DFT results

GAM run on FeHfScGe2 (space group C2/m) finished: formation energy from the elements = -0.39 eV per atom